Calculated properties

Pd2NiSn4 [R-3m], (10-11) surface, 10.8 Å film
functional: DFT (PBEsol)
calculated electronic band gap: 0.0 eV

YWB$_4$ [Pbam], Y-site Hf, 1 out of 8
functional: DFT (r2SCAN)
a-axis lattice constant: 6.005 Å
unit-cell edge length b: 11.62 Å
c-axis lattice parameter: 3.608 Å
mean dopant–neighbour distance over the 18 closest atoms: 2.810 Å
change in average atomic volume: -1.029 %

Ni4Cu3Zn [I4/mmm], (100) surface, 4.0 Å film
functional: DFT (r2SCAN)
net magnetization: 0.2 Bohr magnetons per atom

Y5Si3 [P63/mcm], Na substituting for Si, 1 in 12
functional: r2SCAN-L
remark: doubtful: it includes the strain energy of another functional's geometry
ΔE$_{sub}$: 3.8 eV